tetragonal RuPdGe (P4/nmm, No. 129) was studied in r2SCAN (remark: doubtful), where its largest atomic spin magnetic moment equals 1.205 μ_B.
Within r2SCAN, HfSiO4 (I-4m2) is found to have a m_e* of 1.51 m_e.
Within PBE, LiLaCu4Ge4 (P4mm) (remark: doubtful: it includes the strain energy of another functional's geometry) is found to have an enthalpy of formation of -0.25 eV per atom.
Within WC, an atomically thin sheet of MnCl2 (on the lattice of MgCl2) is found to have a calculated energy band gap of 1.72 eV.